First-principles data

tetragonal strontium peroxide (001) on monoclinic lanthanum oxyorthosilicate (010) | r2SCAN+rVV10 | work of separation W_sep 0.622 J/m² | smallest cross-interface atomic separation 2.38 Å | dipole-induced potential shift at the interface -0.369 eV
tetragonal Ba3In2O6 (001) grown on cubic gallium arsenide (110), lattice match 2 | r2SCAN+rVV10 with HSE06 band edges | band offset VBM(Ba3In2O6) − VBM(GaAs) -1.41 eV | band offset CBM(Ba3In2O6) − CBM(GaAs) -0.603 eV
NiAl(110) on BaO-ended BaZrO3(001) (cubic perovskite structure) | r2SCAN+rVV10 with HSE06 band edges | ΦBn 1.60 eV
Pm-3m SrMg(100) on I4/mmm Ba3In2O6(001) | r2SCAN+rVV10 (remark: this method failed a lab check: work of separation) | work of separation W_sep 1.64 J/m²
cubic zinc gallate (100) grown on rhombohedral lithium cobalt oxide (10-14), lattice match 2 | r2SCAN+rVV10 with HSE06 band edges | band offset VBM(ZnGa2O4) − VBM(LiCoO2) -3.16 eV | band offset CBM(ZnGa2O4) − CBM(LiCoO2) -3.00 eV
ordered ZnSe0.75S0.25 in P-43m | DFT (r2SCAN) | modulus of rigidity 31 GPa | E 81 GPa
rhombohedral bismuth ferrite (11-20) on cubic barium stannate (110) | r2SCAN+rVV10 | work of separation W_sep 2.67 J/m² | smallest cross-interface atomic separation 2.07 Å | dipole-induced potential shift at the interface 0.0719 eV
monoclinic gallium oxide (100) on tetragonal cadmium tin phosphide (100) | r2SCAN+rVV10 | work of separation W_sep 0.257 J/m² | smallest cross-interface atomic separation 2.67 Å | dipole-induced potential shift at the interface 0.693 eV
Ti3SnO8 (titanium tin oxide) in Cmmm | DFT (r2SCAN) | total magnetic moment per atom 0.0 μB per atom
nickel (111)/tetragonal zirconia-structured hafnium oxide (101) stack | r2SCAN+rVV10 with HSE06 band edges | ΦBn 2.55 eV; vs measured: Ni on HfO2: Schottky barrier for electrons 3.4 eV (ALD film on (100) Si, internal photoemission)
cubic ScRh3 (111) on hexagonal rhenium (0001) | r2SCAN+rVV10 | work of separation W_sep 5.35 J/m² | smallest cross-interface atomic separation 2.62 Å | junction contact potential -0.761 eV
cubic PdCu3 (100) contact on cubic lead sulfide (100) | r2SCAN+rVV10 with HSE06 band edges (remark: this method failed a lab check: a barrier's change between two metals on one substrate) | ΦBp 0.476 eV
cubic potassium magnesium hydride (110) on trigonal BaMg2Bi2 (10-11) | r2SCAN+rVV10 | work of separation W_sep 0.775 J/m² | smallest cross-interface atomic separation 1.83 Å | dipole-induced potential shift at the interface -0.135 eV
tetragonal tellurium dioxide (100) on rhombohedral RbHoO2 (10-14), lattice match 2 | r2SCAN+rVV10 | work of separation W_sep 1.04 J/m² | smallest cross-interface atomic separation 2.02 Å | dipole-induced potential shift at the interface 1.26 eV
Al0.75In0.25As/Al0.1875In0.8125P heterojunction, strained to InP (001) | HSE06 with spin–orbit coupling | band offset CBM(In0.8125Al0.1875P) − CBM(In0.25Al0.75As) -0.260 eV | band offset VBM(In0.25Al0.75As) − VBM(In0.8125Al0.1875P) 0.183 eV | computed bandgap of Al0.75In0.25As 1.75 eV | computed bandgap of Al0.1875In0.8125P 1.68 eV
rhombohedral molybdenum disulfide (0001) on orthorhombic BaAu2P4 (001) | r2SCAN+rVV10 | smallest cross-interface atomic separation 2.82 Å
cubic thallium chloride (100) on cubic strontium titanate (100) | r2SCAN+rVV10 | work of separation W_sep 0.575 J/m² | smallest cross-interface atomic separation 2.71 Å | dipole-induced potential shift at the interface -0.914 eV
R-3 CaSnF6(01-12) on Fd-3m CoCr2O4(111) | r2SCAN+rVV10 | work of separation W_sep 0.744 J/m² | smallest cross-interface atomic separation 2.09 Å | dipole-induced potential shift at the interface -1.74 eV
ruthenium (0001)/aluminum fluoride (01−12) stack | r2SCAN+rVV10 with HSE06 band edges | ΦBn 2.36 eV
Fm-3m Ir2P(110) on P4mm PbTiO3(100) | r2SCAN+rVV10 | smallest cross-interface atomic separation 2.11 Å | dipole-induced potential shift at the interface 0.488 eV
RaCu2O2 (radium copper oxide) in I41/amd | DFT (r2SCAN) | atomic volume 17 Å3/atom
interface between potassium and silicon (111) | r2SCAN with HSE06 band edges | ΦBn 0.855 eV | ΦBp 0.264 eV; vs measured: K on Si: Schottky barrier for electrons 0.73 eV ((111) face, 80 K, n-type Si, polycrystalline metal, UHV cleaved, C-V)
zirconium carbide (100)–ML molybdenum diselenide interface | r2SCAN+rVV10 with HSE06 band edges (remark: this method failed a lab check: a barrier's change between two contacts, against spectra) | ΦBn 0.337 eV | ΦBp 1.47 eV
Fm-3m SrF2(111) on P42/nmc HfO2(101) | r2SCAN+rVV10 | work of separation W_sep 1.09 J/m² | smallest cross-interface atomic separation 2.09 Å | dipole-induced potential shift at the interface -1.31 eV